NiFeAs (P-62m); PBEsol+SOC (remark: not the ground state); magnetic moment per atom: 0.74 μB/atom